near-interface H interstitial at Si3N4 on GaN(1-100), 3.4 Å deep in the amorphous Si3N4 measured from interface #2, number of bonds: 1 to N for charge +1 e, 1 to Si for charge -1 e
functional: HISS
remark: one site in one model; shallow levels aren't counted
lowest-energy charge state with the Fermi level at the GaN valence band edge: 1 e
stable charge state for the Fermi level at the GaN conduction band minimum: -1 e